Task: estimate the hybrid DFT (HSE06) result for orthorhombic ordered Cd0.5Mg0.5S0.75Se0.25 (Pmm2).
Answer: calculated energy band gap 2.80 eV

Task: estimate the HISS result for Al3N2P (I-4m2).
Answer: average volume per atom 13.0 Å^3/atom

Q: What does DFT-LDA give for cubic intermetallic CrCu3 (Fm-3m) (remark: not the ground state)?
A: The density of states within about 0.2 eV of the Fermi energy is 0.780 states/eV per atom, the average band velocity magnitude at EF is 3.083 10⁵ m/s, the spin polarisation near the Fermi level is 17.44 % and the maximum local spin moment is 2.796 μB.

Q: What does DFT (PBEsol) give for HP-bismuth(III) oxide ((0001) biaxial strain, ε = +1.6%) (remark: without LO-TO splitting)?
A: The highest Γ-point phonon frequency is 536 1/cm.